Simulation summary

crystal  space group  method  mean atomic volume [Å³/atom]
Ga3K2  I4/mmm  HISS+SOC  27.8